intermetallic MgMnPt₂ (space group Pmmm), at a pressure of 3 GPa
functional: hybrid DFT (HSE06)
calculated VBM–CBM gap: 0.0 eV